- BeCd2SeTe2 in #156: DFT (PBEsol) (remark: without LO-TO splitting) highest Γ-point phonon frequency 474 cm-1
- Zr2InB2 in #65: DFT (PBEsol) (remark: without LO-TO splitting) highest Γ-point phonon frequency 933 cm-1
- RbTlSn2Cl6 in R3, on the lattice of RbTlPb2Cl6: PET-OMAD-S (machine-learned potential) (remark: without LO-TO splitting) highest Γ-point phonon frequency 237 cm-1
- NbCoNiAl in #216: SevenNet-l3i5 (machine-learned potential) (remark: without LO-TO splitting) highest Γ-point phonon frequency 240 cm-1
- RuCuGaAl in #216: hybrid DFT (HSE06) (remark: without LO-TO splitting) highest Γ-point phonon frequency 289 cm-1
- Mo2VC in #194: PET-OMat-S (machine-learned potential) (remark: without LO-TO splitting) highest Γ-point phonon frequency 637 cm-1
- B20 RuGe, -1% [001] uniaxial strain: SOGGA (remark: without LO-TO splitting) highest Γ-point phonon frequency 308 cm-1
- Ba2GaO3Cl in #129: MACE-MPA-0 (machine-learned potential) (remark: without LO-TO splitting) highest Γ-point phonon frequency 563 cm-1
- SrAgI2Br in C2, on the lattice of BaAgI2Br: DFT (r2SCAN) (remark: without LO-TO splitting) highest Γ-point phonon frequency 126 cm-1
- LiPtIn2 in #225: DFT (PBEsol) (remark: without LO-TO splitting) highest Γ-point phonon frequency 306 cm-1
- MoVSe4 in P-6m2: r²SCAN+D3(BJ) (remark: without LO-TO splitting) highest Γ-point phonon frequency 361 cm-1
- Sr2LuFeO6 in #225: vdW-DF2 (remark: not the ground state; without LO-TO splitting) highest Γ-point phonon frequency 721 cm-1